First-principles data

We ran PBEsol on the (111) surface of VCo3 (Pm-3m) (8.0 Å film) (remark: doubtful) and found that its magnetization M is 0.56 Bohr magnetons per atom.

We ran HSE06 on AlCr₃ZnMnSe₈ (R3m) and found that its magnetization M is 1.00 Bohr magnetons per atom.

We ran AM05 on a (112̄0) slab of Al₄NiCo₂ (R3m) (5.4 Å thick film) and found that its magnetization M is 0.26 Bohr magnetons per atom.

We ran PBEsol on Al₆Ga₂Fe (P6̄2m) and found that its magnetization M is 0.04 Bohr magnetons per atom.

When a (100) slab of MnYGe (P4/nmm) (11.8 Å thick film) is calculated with PBEsol, the magnetization M is 0.72 Bohr magnetons per atom.

We ran PBEsol on a (112̄0) slab of Co₅Rh₂ (R3̄m) (6.4 Å thick film) and found that its magnetization M is 1.44 Bohr magnetons per atom.

When a (100) slab of CoIr₂ (C2/m) (14.0 Å thick film) is calculated with HSE06, the magnetization M is 1.10 Bohr magnetons per atom.

We ran PBEsol on a (112̄0) slab of TlGdSe₂ (R3̄m) (4.1 Å thick film) and found that its magnetization M is 1.75 Bohr magnetons per atom.

When a (001) film of Fe2Pd6Ag (about 8 Å thick (on the ordered crystal's own axes), with Ni for the outermost Fe) is calculated with MS0, the magnetization M is 0.48 Bohr magnetons per atom.

We ran PBEsol on the (110) surface of Co2Pt2NiAl (P4mm) (3.8 Å film) and found that its magnetization M is 0.66 Bohr magnetons per atom.

We ran r2SCAN on a (112̄0) slab of CrSrF₆ (R3̄m) (3.6 Å thick film) and found that its magnetization M is 0.25 Bohr magnetons per atom.

We ran HSE06 on the (001) surface of HfVO4 (Pmmm) (10.0 Å film) and found that its magnetization M is 0.17 Bohr magnetons per atom.

When Sm2BiO2 (I4/mmm) is calculated with HSEsol, the magnetization M is 2.02 Bohr magnetons per atom.

We ran HSE06 on a (112̄0) slab of AuFeSr₂O₆ (R3̄) (5.6 Å thick film) (remark: not the ground state) and found that its magnetization M is 0.30 Bohr magnetons per atom.

When FeVSb (P6₃/mmc) is calculated with r2SCAN+rVV10, the magnetization M is 0.79 Bohr magnetons per atom.

We ran r2SCAN on Fe4NiPt5Cu2 (I4/mmm) and found that its magnetization M is 1.20 Bohr magnetons per atom.

When NiPd₂Fe₄Cu (P4/mmm) is calculated with r2SCAN, the magnetization M is 1.65 Bohr magnetons per atom.

When a (101̄0)-cut slab of Mn₂Ge (approximately 14 Å thick) is calculated with BEEF-vdW, the magnetization M is 1.60 Bohr magnetons per atom.

When a (100) slab of Ni₅CoRh₄ (C2/m) (6.4 Å thick film) is calculated with PBEsol, the magnetization M is 0.90 Bohr magnetons per atom.

We ran PBEsol on a (001) slab of PtFe₂ (I4₁/amd) (16.9 Å thick film) and found that its magnetization M is 1.96 Bohr magnetons per atom.

When a (100)-cut slab of PtIr₂Fe (approx. thickness 8 Å, Mn instead of the outermost Fe) is calculated with r2SCAN, the magnetization M is 1.02 Bohr magnetons per atom.

We ran HSE06 on MnScSi (P4/nmm) and found that its magnetization M is 1.02 Bohr magnetons per atom.

We ran rVV10 on the (001) surface of Pt2Ni (I4/mmm) (5.5 Å film) and found that its magnetization M is 0.60 Bohr magnetons per atom.

We ran optPBE-vdW on V₂HfNb₃GeSi₂ (Amm2) and found that its magnetization M is 0.19 Bohr magnetons per atom.

When a (001)-cut slab of SnGaMn (approx. thickness 12 Å, Ge instead of the outermost Sn) is calculated with r2SCAN, the magnetization M is 1.11 Bohr magnetons per atom.

When the (100) surface of GdCu2Ge2 (I4/mmm) (8.1 Å film) is calculated with HSE06, the magnetization M is 1.48 Bohr magnetons per atom.

We ran WC on MnTiTe₈ (P422) and found that its magnetization M is 0.19 Bohr magnetons per atom.

When MoBaF₆ (R3̄m) is calculated with r2SCAN, the magnetization M is 0.25 Bohr magnetons per atom.

We ran HSE06 on Fe₂ErSi₂ (I4/mmm) and found that its magnetization M is 0.99 Bohr magnetons per atom.

We ran vdW-DF on Mg4TiIn (Amm2) and found that its magnetization M is 0.27 Bohr magnetons per atom.

When MoW5Fe2S8 (P1) is calculated with r2SCAN, the magnetization M is 0.50 Bohr magnetons per atom.

When Pd₄Mn (I4/m) is calculated with N12 (remark: not the ground state), the magnetization M is 0.98 Bohr magnetons per atom.